Computed values

At the r²SCAN level, CsRb3P2Cl10 in Pmm2 shows an a-axis lattice constant of 7.454 Å, a cell length b of 7.499 Å, a lattice constant c of 8.983 Å, a calculated density of 2.664 g/cm^3 and a mean nearest-neighbour distance of 2.603 Å.
According to r²SCAN, MnCdTe₂ in Cm, No. 8 has an a-axis lattice constant of 7.863 Å, a cell length b of 4.575 Å, a lattice constant c of 7.884 Å, a calculated density of 5.247 g/cm^3, a mean nearest-neighbour distance of 2.762 Å and a conventional unit-cell parameter β of 109.4 degrees.